Computed values

Compound & Symmetry & Method & Electron mean free path at 300 K [nm] \\
\hline
Sc2WC2 (scandium tungsten carbide) & No. 12 & phonons alone in PBEsol, at 300 K & 4.6 \\
Ti2CuGe4 & Cmcm & phonons alone in r2SCAN, at 300 K & 7.2 \\